First-principles data

formula & system & functional & remark & result \\
\hline
isolated Cl⁰–I⁰ atom pair & lowest electronic state found, relative to the separate atoms & scalar-relativistic CCSD(T) & not checked against measurements & two-body interaction energy at 0.9 Å separation 243.3 eV; two-body interaction energy at 1 Å separation 164.9 eV; two-body interaction energy at 1.1 Å separation 112.6 eV; two-body interaction energy at 1.2 Å separation 75.96 eV; two-body interaction energy at 1.3 Å separation 50.13 eV; two-body interaction energy at 1.4 Å separation 32.20 eV \\
isolated Xe⁰–Hf⁰ atom pair & lowest electronic state found, relative to the separate atoms & scalar-relativistic r²SCAN & not checked against measurements & two-body interaction energy at 0.9 Å separation 474.0 eV; two-body interaction energy at 1 Å separation 307.4 eV; two-body interaction energy at 1.1 Å separation 204.0 eV \\
an isolated pair of neutral Cd and Sn atoms & lowest electronic state found, relative to the separate atoms & scalar-relativistic LDA & not checked against measurements & two-body interaction energy at 2.4 Å separation -0.766 eV; two-body interaction energy at 2.6 Å separation -1.049 eV \\
isolated Na⁰–Fe⁰ atom pair & lowest electronic state found, relative to the separate atoms & scalar-relativistic PBE0 & not checked against measurements & two-body interaction energy at 1.6 Å separation 4.103 eV; two-body interaction energy at 1.8 Å separation 1.768 eV; two-body interaction energy at 2 Å separation 0.586 eV; two-body interaction energy at 2.2 Å separation -0.025 eV; two-body interaction energy at 2.4 Å separation -0.353 eV \\
isolated Si⁰–Mn⁰ atom pair & lowest electronic state found, relative to the separate atoms & scalar-relativistic ωB97M-V & not checked against measurements & two-body interaction energy at 0.45 Å separation 977.6 eV; two-body interaction energy at 0.5 Å separation 724.6 eV; two-body interaction energy at 0.6 Å separation 425.7 eV; two-body interaction energy at 0.7 Å separation 265.6 eV; two-body interaction energy at 0.8 Å separation 163.8 eV; two-body interaction energy at 0.9 Å separation 99.17 eV \\
isolated Se⁰–I⁰ atom pair & lowest electronic state found, relative to the separate atoms & scalar-relativistic LDA & not checked against measurements & two-body interaction energy at 0.3 Å separation 10571.9 eV; two-body interaction energy at 0.35 Å separation 7190.4 eV; two-body interaction energy at 0.4 Å separation 5025.9 eV; two-body interaction energy at 0.45 Å separation 3539.7 eV; two-body interaction energy at 0.5 Å separation 2574.7 eV; two-body interaction energy at 0.6 Å separation 1468.0 eV \\
an isolated pair of neutral H and Si atoms & lowest electronic state found, relative to the separate atoms & scalar-relativistic PBE0 & not checked against measurements & two-body interaction energy at 0.25 Å separation 233.6 eV; two-body interaction energy at 0.3 Å separation 163.3 eV; two-body interaction energy at 0.35 Å separation 120.3 eV; two-body interaction energy at 0.4 Å separation 92.00 eV; two-body interaction energy at 0.45 Å separation 71.89 eV; two-body interaction energy at 0.5 Å separation 56.73 eV \\
an isolated pair of neutral Rb and Hg atoms & lowest electronic state found, relative to the separate atoms & scalar-relativistic LDA & not checked against measurements & two-body interaction energy at 2.4 Å separation 1.705 eV; two-body interaction energy at 2.6 Å separation 0.795 eV; two-body interaction energy at 2.8 Å separation 0.286 eV; two-body interaction energy at 3 Å separation 0.010 eV; two-body interaction energy at 3.25 Å separation -0.152 eV; two-body interaction energy at 3.5 Å separation -0.207 eV \\
isolated Pd⁰–Hf⁰ atom pair & lowest electronic state found, relative to the separate atoms & scalar-relativistic MP2 & not checked against measurements & two-body interaction energy at 0.9 Å separation 370.2 eV; two-body interaction energy at 1 Å separation 220.4 eV \\
isolated He⁰–Li⁰ atom pair & lowest electronic state found, relative to the separate atoms & scalar-relativistic PBE0 & not checked against measurements & two-body interaction energy at 1.2 Å separation 1.417 eV; two-body interaction energy at 1.3 Å separation 0.966 eV; two-body interaction energy at 1.4 Å separation 0.691 eV; two-body interaction energy at 1.5 Å separation 0.522 eV; two-body interaction energy at 1.6 Å separation 0.416 eV; two-body interaction energy at 1.8 Å separation 0.298 eV \\
an isolated pair of neutral Hf and Pb atoms & lowest electronic state found, relative to the separate atoms & scalar-relativistic LDA & not checked against measurements; lacks spin-orbit coupling, which matters here & two-body interaction energy at 2 Å separation 1.732 eV; two-body interaction energy at 2.2 Å separation -1.565 eV; two-body interaction energy at 2.4 Å separation -2.833 eV \\
isolated Ne⁰–As⁰ atom pair & lowest electronic state found, relative to the separate atoms & scalar-relativistic PBE0 & not checked against measurements & two-body interaction energy at 0.45 Å separation 907.8 eV; two-body interaction energy at 0.5 Å separation 669.5 eV; two-body interaction energy at 0.6 Å separation 391.3 eV; two-body interaction energy at 0.7 Å separation 237.9 eV; two-body interaction energy at 0.8 Å separation 142.0 eV; two-body interaction energy at 0.9 Å separation 84.69 eV \\
an isolated pair of neutral Ne and Tl atoms & lowest electronic state found, relative to the separate atoms & scalar-relativistic CCSD(T) & not checked against measurements; lacks spin-orbit coupling, which matters here & two-body interaction energy at 0.9 Å separation 163.7 eV; two-body interaction energy at 1 Å separation 106.4 eV; two-body interaction energy at 1.1 Å separation 69.77 eV; two-body interaction energy at 1.2 Å separation 44.98 eV; two-body interaction energy at 1.3 Å separation 29.12 eV; two-body interaction energy at 1.4 Å separation 19.01 eV \\
isolated B⁰–Hf⁰ atom pair & lowest electronic state found, relative to the separate atoms & scalar-relativistic LDA & not checked against measurements; lacks spin-orbit coupling, which matters here & two-body interaction energy at 1.3 Å separation 6.302 eV; two-body interaction energy at 1.4 Å separation 2.586 eV; two-body interaction energy at 1.5 Å separation 0.160 eV; two-body interaction energy at 1.6 Å separation -1.409 eV; two-body interaction energy at 1.8 Å separation -3.007 eV \\
isolated C⁰–Ir⁰ atom pair & lowest electronic state found, relative to the separate atoms & scalar-relativistic LDA & not checked against measurements; lacks spin-orbit coupling, which matters here & two-body interaction energy at 1.4 Å separation -6.805 eV \\
isolated Si⁰–Ar⁰ atom pair & lowest electronic state found, relative to the separate atoms & scalar-relativistic PBE0 & not checked against measurements & two-body interaction energy at 0.15 Å separation 9121.9 eV; two-body interaction energy at 0.2 Å separation 5264.2 eV; two-body interaction energy at 0.25 Å separation 3310.2 eV; two-body interaction energy at 0.3 Å separation 2246.8 eV; two-body interaction energy at 0.35 Å separation 1630.2 eV; two-body interaction energy at 0.4 Å separation 1191.7 eV \\
isolated He⁰–Zr⁰ atom pair & lowest electronic state found, relative to the separate atoms & scalar-relativistic ωB97M-V & not checked against measurements & two-body interaction energy at 1.3 Å separation 5.782 eV; two-body interaction energy at 1.4 Å separation 3.701 eV; two-body interaction energy at 1.5 Å separation 2.368 eV; two-body interaction energy at 1.6 Å separation 1.533 eV; two-body interaction energy at 1.8 Å separation 0.720 eV; two-body interaction energy at 2 Å separation 0.442 eV \\
isolated V⁰–Sb⁰ atom pair & lowest electronic state found, relative to the separate atoms & scalar-relativistic Hartree-Fock & not checked against measurements & two-body interaction energy at 0.25 Å separation 11860.4 eV; two-body interaction energy at 0.3 Å separation 7628.2 eV; two-body interaction energy at 0.35 Å separation 5145.5 eV; two-body interaction energy at 0.4 Å separation 3608.8 eV; two-body interaction energy at 0.45 Å separation 2620.1 eV; two-body interaction energy at 0.5 Å separation 1945.3 eV \\
isolated Na⁰–Te⁰ atom pair & lowest electronic state found, relative to the separate atoms & scalar-relativistic MP2 & not checked against measurements; the basis may hold a barely bound electron too tightly & two-body interaction energy at 0.2 Å separation 10211.4 eV; two-body interaction energy at 0.4 Å separation 2076.1 eV \\
isolated In⁰–Ir⁰ atom pair & lowest electronic state found, relative to the separate atoms & scalar-relativistic LDA & not checked against measurements & two-body interaction energy at 0.4 Å separation 8271.2 eV; two-body interaction energy at 0.45 Å separation 5735.1 eV; two-body interaction energy at 0.5 Å separation 4103.5 eV; two-body interaction energy at 0.6 Å separation 2250.5 eV; two-body interaction energy at 0.7 Å separation 1287.1 eV; two-body interaction energy at 0.8 Å separation 753.4 eV \\
isolated Sc⁰–Pt⁰ atom pair & lowest electronic state found, relative to the separate atoms & scalar-relativistic CCSD(T) & not checked against measurements; lacks spin-orbit coupling, which matters here & two-body interaction energy at 1.6 Å separation 3.159 eV; two-body interaction energy at 1.8 Å separation -2.417 eV; two-body interaction energy at 2 Å separation -4.344 eV \\
isolated Ag⁰–Ir⁰ atom pair & lowest electronic state found, relative to the separate atoms & scalar-relativistic PBE0 & not checked against measurements; lacks spin-orbit coupling, which matters here & two-body interaction energy at 1.1 Å separation 168.0 eV; two-body interaction energy at 1.2 Å separation 107.8 eV; two-body interaction energy at 1.3 Å separation 69.35 eV; two-body interaction energy at 1.4 Å separation 44.39 eV; two-body interaction energy at 1.5 Å separation 28.32 eV; two-body interaction energy at 1.6 Å separation 17.91 eV \\
isolated Ne⁰–W⁰ atom pair & lowest electronic state found, relative to the separate atoms & scalar-relativistic r²SCAN & not checked against measurements & two-body interaction energy at 0.25 Å separation 7071.3 eV; two-body interaction energy at 0.3 Å separation 4542.3 eV; two-body interaction energy at 0.35 Å separation 3013.5 eV; two-body interaction energy at 0.4 Å separation 2080.6 eV; two-body interaction energy at 0.45 Å separation 1483.1 eV; two-body interaction energy at 0.5 Å separation 1078.6 eV \\
isolated N⁰–Ga⁰ atom pair & lowest electronic state found, relative to the separate atoms & scalar-relativistic ωB97M-V & not checked against measurements & two-body interaction energy at 0.9 Å separation 49.39 eV; two-body interaction energy at 1 Å separation 29.49 eV; two-body interaction energy at 1.1 Å separation 16.93 eV; two-body interaction energy at 1.2 Å separation 9.094 eV; two-body interaction energy at 1.3 Å separation 4.344 eV; two-body interaction energy at 1.4 Å separation 1.596 eV \\
an isolated pair of neutral C and Fe atoms & lowest electronic state found, relative to the separate atoms & scalar-relativistic MP2 & not checked against measurements & two-body interaction energy at 0.1 Å separation 11115.9 eV; two-body interaction energy at 0.125 Å separation 7751.9 eV; two-body interaction energy at 0.15 Å separation 5652.5 eV; two-body interaction energy at 0.2 Å separation 3239.2 eV; two-body interaction energy at 0.25 Å separation 1992.1 eV; two-body interaction energy at 0.3 Å separation 1302.0 eV \\
isolated Mg⁰–Kr⁰ atom pair & lowest electronic state found, relative to the separate atoms & scalar-relativistic CCSD(T) & not checked against measurements & two-body interaction energy at 0.2 Å separation 8263.6 eV; two-body interaction energy at 0.25 Å separation 5182.9 eV; two-body interaction energy at 0.3 Å separation 3390.0 eV; two-body interaction energy at 0.35 Å separation 2306.9 eV; two-body interaction energy at 0.4 Å separation 1634.2 eV; two-body interaction energy at 0.45 Å separation 1201.3 eV \\
an isolated pair of neutral F and Ar atoms & lowest electronic state found, relative to the separate atoms & scalar-relativistic LDA & not checked against measurements & two-body interaction energy at 0.1 Å separation 11907.9 eV; two-body interaction energy at 0.125 Å separation 8355.4 eV; two-body interaction energy at 0.15 Å separation 6159.9 eV; two-body interaction energy at 0.2 Å separation 3631.0 eV; two-body interaction energy at 0.25 Å separation 2282.3 eV; two-body interaction energy at 0.3 Å separation 1513.4 eV \\
isolated F⁰–Ca⁰ atom pair & lowest electronic state found, relative to the separate atoms & scalar-relativistic CCSD(T) & not checked against measurements & two-body interaction energy at 0.125 Å separation 9161.6 eV; two-body interaction energy at 0.15 Å separation 6730.5 eV; two-body interaction energy at 0.2 Å separation 3926.3 eV; two-body interaction energy at 0.25 Å separation 2456.9 eV; two-body interaction energy at 0.3 Å separation 1634.8 eV; two-body interaction energy at 0.35 Å separation 1149.4 eV \\
isolated Y⁰–Pt⁰ atom pair & lowest electronic state found, relative to the separate atoms & scalar-relativistic LDA & not checked against measurements & two-body interaction energy at 0.35 Å separation 10245.8 eV; two-body interaction energy at 0.4 Å separation 7049.3 eV; two-body interaction energy at 0.45 Å separation 4942.7 eV; two-body interaction energy at 0.5 Å separation 3499.1 eV; two-body interaction energy at 0.6 Å separation 1873.8 eV; two-body interaction energy at 0.7 Å separation 1082.5 eV \\
isolated Be⁰–Ne⁰ atom pair & lowest electronic state found, relative to the separate atoms & scalar-relativistic Hartree-Fock & not checked against measurements & two-body interaction energy at 1.2 Å separation 4.069 eV; two-body interaction energy at 1.3 Å separation 2.966 eV; two-body interaction energy at 1.4 Å separation 2.314 eV; two-body interaction energy at 1.5 Å separation 1.900 eV; two-body interaction energy at 1.6 Å separation 1.605 eV; two-body interaction energy at 1.8 Å separation 1.166 eV \\
isolated Ca⁰–Ba⁰ atom pair & lowest electronic state found, relative to the separate atoms & scalar-relativistic Hartree-Fock & not checked against measurements & two-body interaction energy at 0.7 Å separation 645.5 eV; two-body interaction energy at 0.8 Å separation 420.6 eV; two-body interaction energy at 0.9 Å separation 288.0 eV; two-body interaction energy at 1 Å separation 200.5 eV; two-body interaction energy at 1.1 Å separation 139.0 eV; two-body interaction energy at 1.2 Å separation 97.50 eV \\
isolated Al⁰–Fe⁰ atom pair & lowest electronic state found, relative to the separate atoms & scalar-relativistic Hartree-Fock & not checked against measurements & two-body interaction energy at 0.15 Å separation 11434.3 eV; two-body interaction energy at 0.2 Å separation 6533.3 eV; two-body interaction energy at 0.25 Å separation 4161.6 eV; two-body interaction energy at 0.3 Å separation 2767.3 eV; two-body interaction energy at 0.35 Å separation 1863.5 eV; two-body interaction energy at 0.4 Å separation 1296.1 eV \\